Computed values

## rhombohedral CuAuSn in R-3m, constrained to the CuInSn lattice
DFT-HSE06 results
D(E) averaged from about 0.2 eV below to about 0.2 eV above EF: 0.305 states/eV per atom

## tetragonal MoPd2 in I4/mmm, constrained to the TaPd2 lattice
DFT (LDA) results
D(E) averaged from about 0.2 eV below to about 0.2 eV above EF: 0.971 states/eV per atom
average band velocity magnitude at EF: 1.886 10⁵ m/s

## tetragonal Ni2CuAl in I-4m2
DFT-HSE06 results
D(E) averaged from about 0.2 eV below to about 0.2 eV above EF: 0.311 states/eV per atom
average band velocity magnitude at EF: 7.965 10⁵ m/s

## NbRh5 in Cmmm
HISS results
D(E) averaged from about 0.2 eV below to about 0.2 eV above EF: 0.429 states/eV per atom

## tetragonal TiIrRhPb in I-4m2
r2SCAN+SOC results
D(E) averaged from about 0.2 eV below to about 0.2 eV above EF: 0.367 states/eV per atom
average band velocity magnitude at EF: 2.540 10⁵ m/s

## ZrSnS2Te2 in P3m1
r2SCAN+D3(BJ) results
D(E) averaged from about 0.2 eV below to about 0.2 eV above EF: 0.162 states/eV per atom

## CrB-type NbB in Cmcm
vdW-DF3-opt2 results
D(E) averaged from about 0.2 eV below to about 0.2 eV above EF: 0.248 states/eV per atom
average band velocity magnitude at EF: 5.647 10⁵ m/s

## tetragonal Hf2PdAg3 in P4mm
MS-B86bl results
D(E) averaged from about 0.2 eV below to about 0.2 eV above EF: 0.441 states/eV per atom

## tetragonal Ag2Pt3Zn in P4/mmm
v2-sregTM results
D(E) averaged from about 0.2 eV below to about 0.2 eV above EF: 0.394 states/eV per atom

## Fe6AlGe in P4/mmm
DFT-r2SCAN results
D(E) averaged from about 0.2 eV below to about 0.2 eV above EF: 0.441 states/eV per atom
spin polarization near the Fermi level: 12.00 %
max. atomic spin moment ms: 2.642 μ_B

## tetragonal Sc2AuIn in P4/mmm, at a pressure of 2 GPa
BLYP results
D(E) averaged from about 0.2 eV below to about 0.2 eV above EF: 0.827 states/eV per atom

## tetragonal Y2La2O in P4/mmm, constrained to the Y2Sc2O lattice
DFT-PBEsol results
D(E) averaged from about 0.2 eV below to about 0.2 eV above EF: 0.920 states/eV per atom
free-carrier plasma energy averaged over all directions: 4.551 eV
basal-plane Drude plasma energy ħω_p: 4.427 eV
c-axis Drude plasma frequency: 4.787 eV
product of resistivity and electron mean free path, averaged over directions: 11.07 10⁻¹⁶ Ω m²
resistivity–mean free path product in the basal plane: 11.87 10⁻¹⁶ Ω m²